Q: What does PBEsol give for neutral Hg on the As site in HgSnAs₂ (space group I-42d, #122) (supercell size: 32 atoms)?
A: The calculated gap between the highest occupied and lowest unoccupied levels is 0.000 eV.